[HSE] trigonal Mg₂MnHgTe₄ [P3m1] (remark: not the ground state): calculated energy gap = 1.32 eV
[HSE] hexagonal Ta₃C₂P [P6₃/mmc]: calculated energy gap = 0.00 eV
[r²SCAN] Bi2O2Te [I4/mmm], +1.6% biaxial strain in the (001) plane, other dimensions held (remark: doubtful: the gap is so narrow that the bands may be crossed or inverted): calculated energy gap = 0.03 eV
[AM05] tetragonal MgBi₂O₆ [P4₂/mnm], +1% equibiaxial strain in (001) (remark: doubtful: the k-points may have missed a band edge, or a crossing of bands): calculated energy gap = 0.18 eV; vs observed: unstrained MgBi2O6 (trirutile, P42/mnm): band gap 1.61 eV
[PBEsol+DMFT] tetragonal CoAuSn [I4/mmm]: calculated energy gap = 0.00 eV
[HSE] tetragonal BeHg₄Se₅ [I4̄], -2% equibiaxial strain in (001): calculated energy gap = 0.57 eV
[DFT-LDA] cubic VWNbRu [F4̄3m], constrained to the VWMoRu lattice: calculated energy gap = 0.00 eV
[HSEsol] tetragonal CoPt₈ [I4/mmm], pressurized to 10 GPa: calculated energy gap = 0.00 eV
[RS-DDH+SOC] orthorhombic Sr₂HfSe₄ [Pbam]: calculated energy gap = 1.97 eV
[r2SCAN+D3(BJ)-ATM] wurtzite GaAs [P6₃mc], +1.5% equibiaxial strain in (112̄0): calculated energy gap = 0.75 eV; vs observed: unstrained GaAs (zincblende, F-43m): band gap 1.4 eV
[r²SCAN] tetragonal FeCoPt₂ [P4/mmm]: calculated energy gap = 0.00 eV
[r2SCANh+SOC] tetragonal LuSb₂O₄Cl [P4/mmm]: calculated energy gap = 1.82 eV
[PBEsol+D3] monoclinic ordered Mg₀.₂Zn₀.₈Se₀.₆Te₀.₄ [Cm], +1% equibiaxial strain in (001): calculated energy gap = 1.28 eV
[ωB97X] rhombohedral KCoSe₂ [R3m]: calculated energy gap = 5.61 eV
[HSE] cubic LiTiPdAl [F4̄3m]: calculated energy gap = 1.12 eV
[HSE06+D3(BJ)] rhombohedral Ta₂CTe₂ [R3̄m]: calculated energy gap = 0.00 eV
[HSE] B2AsP [P-4m2]: calculated energy gap = 1.79 eV
[DD-r2SCANH] trigonal ordered Mg₀.₂₅Zn₀.₇₅Se₀.₇₅Te₀.₂₅ [P3m1], +1% equibiaxial strain in (112̄0), other strain components zero: calculated energy gap = 1.87 eV
[B1WC] trigonal Li₂SrPbAs₂ [P3̄m1], constrained to the Li₂SrPbSb₂ lattice: calculated energy gap = 0.82 eV
[rVV10] trigonal ordered PtSe₁.₅Te₀.₅ [P3m1], uniaxial [11̄00] strain of -2%: calculated energy gap = 0.00 eV
[HSE] orthorhombic ordered Ta₀.₅Nb₀.₅AsO₅ [Amm2], constrained to the TaNbV₂O₁₀ lattice: calculated energy gap = 4.69 eV
[GGA-PBEsol] tetragonal ZnAlBO₄ [I4̄], pressurized to 4 GPa: calculated energy gap = 4.17 eV
[r2SCAN+D3(BJ)] GaSb [R-3m], +1% uniaxial strain along [0001]: calculated energy gap = 0.17 eV; vs observed: unstrained GaSb (zincblende, F-43m): band gap 0.73 eV (300 K)
[r²SCAN] orthorhombic VMnIrNi [Pmmm], uniaxial [100] strain of -2% (remark: doubtful): calculated energy gap = 0.00 eV